Simulation summary

We ran r²SCAN-D4//ωB97X-D3(BJ) on the gas-phase dissociative electron attachment e⁻ + C3F8 → i-C3F7⁻ + F (parent molecule: octafluoropropane) (remark: not checked against measurements) and found that its thermochemical threshold energy at 0 K is 2.48 eV.
We ran HSE06 on the boron–hydrogen complex (B(Si)–Hᵢ) in sinoite (Si₂N₂O) (charge +1, spin 1/2, about C1 symmetry, nucleus: O with 1 B at 1.43 Å and 1 Si at 1.64 Å, 2.45 Å from the atom with the most spin) and found that its net p spin on the atom (in its PAW sphere) is 0.035 electrons.
When the 8-formula-unit anatase TiO₂ supercell with 1 Sn substituted for Ti ((101) film at -2% biaxial strain, space group Cm, the ideal anatase cell's axes) is calculated with LDA (remark: the same calculation in r2SCAN+rVV10 missed its lab check; r2SCAN+rVV10 missed a lab check of how strain shifts anatase's soft mode), the soft-mode frequency along a is 144 cm-1, the soft-mode frequency along b is 273 cm-1, the soft-mode frequency along c is 315 cm-1, the soft-mode share of the ionic permittivity along a is 0.13, the soft-mode share of the ionic permittivity along b is 0.50 and the soft-mode share of the ionic permittivity along c is 0.26.
We ran rev-vdW-DF2//r²SCAN+rVV10 on the etch step CF4(g) → CF3 (on 1 Hf and 1 O) + F (on 2 Hf) (CF4 breaking its C-F bond) on clean monoclinic HfO₂(001) surface (1.06 nm² cell) (remark: not checked against measurements; the surface is metastable, as it has a lower form) and found that its adsorption energy before reaction (negative if bound) is -0.21 eV and its reaction energy (from the separated reactants to the product) is -2.59 eV.
When sulfur at the oxygen position in low quartz (SiO₂) (in its lowest form at each charge) is calculated with DD-r²SCAN (remark: not checked against measurements), the lowest principal value of the elastic dipole (positive if it expands the crystal) (charge 0) is 0.8 eV, the middle principal value of the elastic dipole (positive if it expands the crystal) (charge 0) is 3.3 eV and the highest principal value of the elastic dipole (positive if it expands the crystal) (charge 0) is 9.8 eV.
We ran HSE06 on r²SCAN geometries on an In atom (bonded to 6 O; to 5 O without the defect; 2.87 Å from the defect) at interstitial H (charge -1; as a hydroxyl; nearest metals Ga at 2.5 Å, Zn at 2.8 Å, In at 2.9 Å, Ga at 3.0 Å and Zn at 3.3 Å) in a-InGaZnO (In:Ga:Zn = 1:1:2) (remark: such values missed their lab check, which had only other elements; a learned potential made the glass; metals trap two of the electrons, and in HSE06 such forms are almost never as stable as charge +1; includes a lasting rearrangement of the glass) and found that its quadrupole coupling C_Q of ¹¹⁵In is -214 MHz.
We ran HSE06 on r²SCAN+rVV10 geometries on Al₀.₈₃Sc₀.₁₇N, layered hexagonal, buckling suppressed by constraint, Gd dopant on 12.5% of cation sites (stress-free, one quasi-random Al34Sc8Gd6N48 cell) (remark: this method missed its lab check; 4f levels left out) and found that its calculated band gap (counting any defect levels) is 2.68 eV.
When single Sn atom on freestanding 1H-MoS₂ monolayer with two adjacent S vacancies in the top S layer is calculated with rev-vdW-DF2 on r²SCAN+rVV10 geometries (remark: the same calculation in r2SCAN+rVV10 missed its lab check), the binding energy (at its deepest site, against the free atom, positive if bound) is 3.32 eV, the energy relative to the free atom (at the transition state for passing through) is 1.79 eV, the energy relative to an adatom on the pristine sheet (at its deepest site) is -2.11 eV and the energy relative to an adatom on the pristine sheet (at the transition state for passing through) is 2.99 eV.
When an In atom (bonded to 5 O; to 6 O without the defect; 2.56 Å from the defect) at an O vacancy holding one H (charge -1; as H on metal; the missing O was bonded to 3 In and 1 Ga; nearest metals In at 2.2 Å, In at 2.2 Å, Ga at 2.6 Å, In at 2.9 Å and In at 3.0 Å) in amorphous In-Ga-Zn oxide (In:Ga:Zn = 4:1:1) is calculated with HSE06 on r²SCAN geometries (remark: such values missed their lab check, which had only other elements; a learned potential made the glass; metals trap two of the electrons, and in HSE06 such forms are almost never as stable as charge +1; includes a lasting rearrangement of the glass; the sign means little, as η is near 1), the quadrupole coupling C_Q of ¹¹⁵In is -195 MHz.
We ran DD-r²SCAN on chromium at the gallium position in β-Ga₂O₃ (in its lowest form at each charge) (remark: not checked against measurements) and found that its relaxation volume (charge +1, Fermi level at the valence band top) is -2.0 Å³ and its relaxation volume (charge +1, Fermi level at the conduction band bottom) is 5.2 Å³.
We ran r²SCAN+rVV10 on a shorted capacitor of polar (Pca21) Hf0.5Zr0.5O2 (001) between W(110) electrodes (8 cation planes thick, ordered alloy, bcc W strained to fit the film, abrupt single-domain model, polarization counted from cubic fluorite, with 1 O removed for each outermost cation at its top interface, polarized away from the top interface, planes counted from the interface that the polarization points away from) (remark: not checked against measurements) and found that its mean cation Bader charge in cation plane 1 is 2.16 e, its mean cation Bader charge in cation plane 2 is 2.66 e, its mean cation Bader charge in cation plane 3 is 2.67 e, its mean cation Bader charge in cation plane 4 is 2.67 e, its mean cation Bader charge in cation plane 5 is 2.67 e and its mean cation Bader charge in cation plane 6 is 2.67 e.
We ran PBE0-D3(BJ)//ωB97X-D3(BJ) on the gas-phase dissociative ionization e⁻ + IrF3Cl → IrF3⁺ + Cl + 2 e⁻ (remark: not checked against measurements; includes a large, rough spin-orbit shift; a ground state's spin is unsure) and found that its thermochemical threshold energy at 0 K is 13.75 eV.